DFT results

With PBEsol at r2SCAN's lattice, we obtain for P on Si's site in 3C-SiC [F-43m] (3C polytype, charge +1, Td symmetry, atom: the defect's P, with 4 C as neighbours) a largest wavenumber from the one-atom partial Hessian (rest of the lattice frozen) of 510 cm⁻¹.